Q: What does PET-MAD-S 1.6 (machine-learned potential) give for WMoO6 (space group Pm) (remark: doubtful: it includes the strain energy of another functional's geometry)?
A: The energy relative to the P21/m order with 0% unlike pairs is -0.669 meV/atom.